Calculated properties

| crystal | symmetry | case | theory | result |
|---|---|---|---|---|
| monoclinic hafnium zirconate | Pc | -1% (010) biaxial strain | GGA-PBEsol | longest distance from Hf to its first shell of neighbours 2.207 Å; strain normal to the (010) plane 0.725 % |
| trigonal W₄S₃Se₅ | P3m1 | +0.75% axial strain in the [0001] direction | HSE06@PBE | theoretical smallest direct gap 1.419 eV |